ordered Sc2Zr0.5Ti0.5O [P-3m1], 2/2 SL / HSE06 / calculated bandgap energy: 0.00 eV
Zr4CuP [P4/mcc] / r²SCAN / enthalpy of formation: -0.62 eV per atom
La2AuZnGe2 [P-6m2] / GGA-PBEsol / calculated bandgap energy: 0.00 eV
ZnGeP2 [R3m] / r2SCAN+D3(BJ) / near-Fermi-level density of states (DOS, window half-width ≈ 0.4 eV): 0.108 states/eV per atom
CsGdSeS [P2/m], 1 + 1 superlattice / GGA-PBEsol / magnetic moment: 1.75 μ_B/atom
HfTaTeSSe2 [Pm], 1 + 1 superlattice / r2SCAN+rVV10 / near-Fermi-level density of states (DOS, window half-width ≈ 0.4 eV): 0.428 states/eV per atom
NbNi2 [Immm] / r2SCAN+rVV10 (remark: doubtful: it includes the strain energy of another functional's geometry) / enthalpy of formation: -0.19 eV per atom
AlB2-type HfB2 [P6/mmm] / PET-OMat-S (machine-learned potential) / elastic constant C44: 254.9 GPa / νH: 0.127 / polycrystalline longitudinal sound velocity: 7.063 km s⁻¹ / polycrystalline transverse sound velocity: 4.616 km s⁻¹ / ΘD (elastic): 700.2 K [experiment: Poisson's ratio = 0.12 (AlB2 type), Debye temperature = 550 K]